DFT results

Formula  System  Functional  Total spin moment m_s of the cell [μB]  Maximum spin magnetic moment on a single atom [μB]
eulytite (Bi4Si3O12)  Mg-on-Bi substitution, substitution level 1/8  optPBE-vdW  0.922  0.044